Calculated properties

Ir (111) in contact with SrO-ended SrTiO3 (001) by r2SCAN+rVV10 (remark: the interface didn't stay intact) -> interfacial separation 2.34 angstrom
Ir (111) in contact with NaTaO3 (120) by r2SCAN+rVV10 -> interfacial separation 1.97 angstrom
W(110) on ScPO4(100) (zircon structure) by r2SCAN+rVV10 -> interfacial separation 2.09 angstrom
Ba (110) in contact with Y2SiO5 (001) by r2SCAN+rVV10 -> interfacial separation 2.26 angstrom
Re (0001) in contact with MgAl2O4 (001) by r2SCAN+rVV10 -> interfacial separation 2.55 angstrom
Ir(111) on Ta-ended TaN(0001) (ε-TaN structure) by r2SCAN+rVV10 -> interfacial separation 1.92 angstrom
Ag (001) in contact with SrO (001) by r2SCAN+rVV10 -> interfacial separation 2.75 angstrom
Ta(110) on Si3N4(0001) (α-silicon nitride structure) by r2SCAN+rVV10 -> interfacial separation 1.56 angstrom
Cu(111) on Ta3N5(011) (pseudobrookite structure) by r2SCAN+rVV10 -> interfacial separation 1.27 angstrom
TiN(001) on LaScO3(001) (orthorhombic perovskite structure) by r2SCAN+rVV10 -> interfacial separation 2.07 angstrom
Au (111) in contact with α-silicon nitride-structured Si3N4 (10−10) by r2SCAN+rVV10 -> interfacial separation 2.14 angstrom
Sn (100) in contact with diamond-structured C (111) by r2SCAN+rVV10 -> interfacial separation 2.81 angstrom
Mo (110) in contact with CaTiO3 (001) by r2SCAN+rVV10 -> interfacial separation 1.44 angstrom
Mg (0001) in contact with C54-structured TiSi2 (001) by r2SCAN+rVV10 -> interfacial separation 2.40 angstrom
Os (0001) in contact with MgF2 (110) by r2SCAN+rVV10 -> interfacial separation 2.20 angstrom
Pd (001) in contact with TaN-ended tungsten carbide-structured TaN (10−11) by r2SCAN+rVV10 -> interfacial separation 2.03 angstrom
Pt3Sn (111) in contact with α-silicon nitride-structured Si3N4 (10−10) by r2SCAN+rVV10 -> interfacial separation 1.75 angstrom
Pd (001) in contact with V-ended V2AlC (0001) by r2SCAN+rVV10 -> interfacial separation 2.05 angstrom
Ru (0001) in contact with SnO2-ended BaSnO3 (001) by r2SCAN+rVV10 -> interfacial separation 2.20 angstrom
Co (0001) in contact with CaTiO3 (001) by r2SCAN+rVV10 -> interfacial separation 1.47 angstrom
Pt (001) in contact with SnO2 (110) by r2SCAN+rVV10 -> interfacial separation 1.57 angstrom
Sb (0001) in contact with MgSiN2 (100) by r2SCAN+rVV10 -> interfacial separation 2.26 angstrom
Al3Sc (111) in contact with IrO2 (110) by r2SCAN+rVV10 -> interfacial separation 0.95 angstrom
Fe (110) in contact with rutile-structured SiO2 (100) by r2SCAN+rVV10 -> interfacial separation 1.90 angstrom